DFT results

Crystal & Case & Functional & Minimum Ru-Rh distance from the solute [Å] & Atoms-in-molecules (AIM) charge of the Ru solute atom [e] & Local magnetic moment of the Ru solute from Hirshfeld analysis [μB] & Volume of the Voronoi polyhedron around the Ru solute [Å3] \\
\hline
Ru at the Σ5 (001) twist grain boundary in fcc Rh & most favorable segregation site, 1 solute per 0.72 nm² & DFT (r2SCAN) & 2.61 & 0.25 & 0.00 & 13.5 \\